- monoclinic Ga3P2As [Cm], neutral Ga on the As site (site 2 of 2), 36-atom cell, from the pure elements: SCAN (remark: doubtful: it includes the strain energy of another functional's geometry) E_form 2.17 eV
- tetragonal CuPt [P4/mmm], neutral Pt-site vacancy (next to 4 Cu and 8 Pt), 24-atom cell, Pt-rich: PBE E_form 1.06 eV